DFT results

formula & symmetry & case & method & remark & theoretical electronic band gap [eV] & measured \\
\hline
Br1 Rh1 Te1 & C2/m, #12 & isolated sheet, 1L nanosheet & PBEsol+DMFT & - & 1.30 & - \\
Ag2 Au1 Te4 V1 & P-42m, #111 & - & DSH & - & 1.16 & - \\
Ba1 Bi2 Zn2(100) slab & I4/mmm, #139 & thickness t = 5.0 Å & SOGGA & - & 0.00 & - \\
Ca6 Li2 N3 Na1 Se3 & C2/m, #12 & - & DD-RSH-CAM & - & 2.07 & - \\
ordered Ba$_{0.5}$Sr$_{0.5}$TiO$_{3}$ & Fm-3m, #225 & - & GW (G0W0 from PBE) & - & 3.29 & Ba0.5Sr0.5TiO3 (alloy, Pm-3m): optical gap 3.96 eV (film) \\
CmCl3 & P63/m & - & DD-r2SCANH & - & 6.30 & - \\
Cu2 Ge1 O3(010) slab & Cc, #9 & thickness t = 5.3 Å & HISS & - & 3.02 & - \\
Ta2 W3(11-20) slab & R-3m, #166 & thickness t = 9.0 Å & DFT-HSE06 & - & 0.00 & - \\
F3 In1 Tl1(101) slab & I4/mmm, #139 & thickness t = 12.7 Å & DFT (LDA) & - & 0.00 & - \\
Ga3 Pd1 Sn1(010) slab & P2$_{1}$/m, #11 & thickness t = 7.8 Å & HSEsol & - & 0.00 & - \\
Fe2 Mn1 Ni1(100) slab & I4/mmm, #139 & thickness t = 6.9 Å & DFT-HSE06 & - & 0.00 & - \\
Co1 Pt2 Zr1 & - & slab model of the (100) surface, ~8 Å thick ({110} of the parent tetragonal lattice), outermost Co replaced by Fe & DFT-r2SCAN & - & 0.00 & - \\
hexagonal perovskite rubidium cobalt trichloride(11-20) slab & P6$_{3}$/mmc, #194 & thickness t = 10.4 Å & HISS & doubtful: the cell's symmetry or starting geometry may have kept it from a lower structure & 4.68 & - \\
Cs2BaCd2Se4 & C2/m & (010) surface, 8.9 Å film & DFT-PBEsol & - & 1.10 & - \\
Ag2 Au7 In2(110) slab & C2/m, #12 & thickness t = 12.4 Å & DFT-r2SCAN & - & 0.00 & - \\
TiV & P4/nmm & (001) surface, 12.9 Å film & DFT-r2SCAN & - & 0.00 & - \\
BaTeI & Immm & (010) surface, 6.5 Å film & EV93 & - & 2.03 & - \\
Cu1 Nb1 Pt1 Rh1(100) slab & I-4m2, #119 & thickness t = 5.9 Å & DFT-HSE06 & - & 0.00 & - \\
boron monophosphide (BP) & P4$_{2}$/mnm, #136 & - & GW (G0W0 from HSE06) & - & 1.32 & BP (phase not stated): band gap 2.1 eV (indirect, approximate) \\
Nb8 Ru1 & - & slab model of the (101) surface, parent-cubic {310} orientation, thickness of about 9 Å, with replacement of the outermost niobium by zirconium & DFT-r2SCAN & - & 0.00 & - \\
Nb2 Si1(101) slab & I4/mcm, #140 & thickness t = 5.9 Å & DFT-PBEsol & - & 0.00 & - \\
Cu2 Ni7(11-20) slab & P-31m, #162 & thickness t = 8.5 Å & DFT-PBEsol & - & 0.00 & - \\
scandium sesquitelluride (Sc$_{2}$Te$_{3}$) & R-3, #148 & (10-10) face, thickness t = 8.1 Å & DFT-HSE06 & - & 1.11 & - \\
Ga3 Rh1 Sc4 & - & slab model of the (110) surface, thickness: approx. 9 Å & DFT-HSE06 & - & 0.00 & - \\